First-principles data

compound	case	theory	remark	share of the conduction band edge on Ce [%]	spin splitting of the conduction band edge (minority minus majority) [eV]
Ce-doped cubic SrTiO3 (Pm-3m) with 6.25% of the Sr sites substituted (1.0×10²¹ cm⁻³)	without spin-orbit coupling, periodic arrangement of neutral dopant atoms, undoped bulk r2SCAN cell dimensions	r²SCAN	not checked against measurements; forms that distort the whole host were lower	0.3	0.000